DFT results

formula & system & functional & remark & adiabatic ionization energy [eV] \\
\hline
gaseous GeH2(SiMe3) & name: dihydrido(trimethylsilyl)germanium & ωB97M-V//ωB97X-D3(BJ) & not checked against measurements & 6.83 \\